Calculated properties

When an O atom (bonded to 1 In, 1 Ga and 2 Zn; 3.11 Å from the defect) at interstitial H (charge -1; as H on metal; nearest metals Zn at 1.6 Å, In at 2.1 Å, Zn at 2.1 Å, Ga at 3.0 Å and In at 3.2 Å) in low-density amorphous InGaZnO4 (4.75 g/cm³) is calculated with DFT-r2SCAN (remark: such values missed their lab check; a learned potential made the glass; usually not the lowest form at this charge), the quadrupole coupling C_Q of ¹⁷O is -2.92 MHz and the field-gradient asymmetry η is 0.67.